Calculated properties

According to DFT-PBEsol, a neutral vacancy on the carbon sublattice (V_C) (site 3 of 3) in Ta2W3C5 (#38) (30-atom cell) has a density of states within about 0.4 eV of the Fermi level of 0.435 states/eV per atom. At the hybrid DFT (HSE06) level, a Fr3FeF6(1 1 0) slab (#225) (10.1 Å film) shows an ionization potential of 6.96 eV. At the SevenNet-l3i5 (machine-learned potential) level, a BaCrS2(1 0 0) slab (#129) (9.1 Å film) shows a surface energy of 0.43 J/m². According to optPBE-vdW, Cd substituting for Al (next to 7 Al and 5 W) in W2MoAl8 (C2/m) (1 in 24) has a density of states within about 0.4 eV of the Fermi level of 0.263 states/eV per atom. According to hybrid DFT (HSE06), the (11-20) surface of Rb2LiAlF6 (P-3m1) (11.7 Å film) has a calculated smallest direct gap of 7.447 eV. At the r²SCAN+D3(BJ) level, TiSnTaS6 (#8) shows a mean spacing of the layers of 5.801 Å. At the PBEsol+U level, SrCaTi2O6 (#121) shows a calculated widest gap near the Fermi level of 2.525 eV and a calculated gap between filled and empty levels of 2.525 eV. At the DFT (LDA) level, the (100) surface of In4GaAs5 (I-4) (9.5 Å film) shows an electron affinity of 3.99 eV. According to DFT (LDA), As substituting for O (site 1 of 2) in ramsdellite TiO2 (Pnma) (1 in 16) (remark: doubtful: it includes the strain energy of another functional's geometry) has a substitution energy of 7.21 eV. At the DFT (LDA) level, a slab model of the (101) surface of NbPd (about 9 Å thick ({111} on the underlying cubic axes)) shows a density of states within about 0.2 eV of the Fermi level of 0.987 states/eV per atom. According to DFT (r2SCAN), a gallium dopant on a germanium site (Ga_Ge) in Ba2IrPtGe (#129) (25% Ga) has a density of states within about 0.4 eV of the Fermi level of 0.347 states/eV per atom. According to PET-MAD-S 1.6 (machine-learned potential), Y3ScAg2 (#123) has a shear modulus (Hill average) of 26.05 GPa, a Young's modulus (Hill average) of 67.43 GPa, an elastic constant C11 of 84.45 GPa, an elastic constant C12 of 36.79 GPa, an elastic constant C13 of 43.04 GPa and an elastic constant C33 of 76.72 GPa.